Q: What does r2SCAN molecular dynamics give for the recoil ejection of Hf from the surface of m-HfO2(001), bare and reconstructed, then with O replaced by 2 F at 0.9 per nm² (surface-normal outward recoil, Hf with 5 Hf-O / 1 Hf-F bonds to the surface, 1.20 Å below the topmost atom, lateral cell 1.06 nm², 0 K) (remark: not checked against measurements; may be off, as the trajectory didn't conserve energy well)?
A: The threshold recoil energy (at which the Hf leaves as HfFO2) is 17.5 eV.

Task: estimate the r2SCAN molecular dynamics result for the recoil ejection of H from the surface of surface obtained by adding 5.1 HCl units per nm² to clean Si(100) with p(2×2) dimer buckling (H coordinated to 1 Si of the surface, topmost atom 0.81 Å higher, H kicked straight out along the normal, lateral cell area 1.18 nm², 0 K) (remark: this method missed its lab check on differences between elements' cohesive energies).
Answer: threshold recoil energy 3.83 eV and ratio of the threshold recoil energy to the frozen-atom removal energy 1.06